Simulation summary

* amorphous HfO2 with 6.7 OH per nm², reaction [C5H7O2]* + Hf(OtBu)4 → OtBu* + [C5H7O2]Hf(OtBu)3* (Hf(OtBu)4 = tetrakis(tert-butoxo)hafnium) at a full inhibitor layer of acetylacetone (enol) (bound by Hacac + OH* → C5H7O2* + H2O; 3.3 per nm²), less one molecule per cell,, 1.19 nm² cell, gas at 10 Pa: transition-state theory on optB88-vdW//r²SCAN+rVV10 (remark: not checked against measurements; an unconfirmed saddle; crowded by its periodic images; one patch of a glass that a learned potential made; with estimated vibrations) log10[k(250 °C)/s⁻¹] for the adsorbed precursor state reacting -8.4
* acid dissociation [Au(OH)3(H2O)] ⇌ [Au(OH)4]⁻ + H⁺ in water: LC-ωPBE-D3(BJ)/SMD//B3LYP-D4 with no outer waters and a literature proton hydration energy (remark: the same calculation in ωB97M-V/SMD missed its lab check; the method's mean absolute error on like measurements is 4.1 log units) pKa value at 25 °C 3.9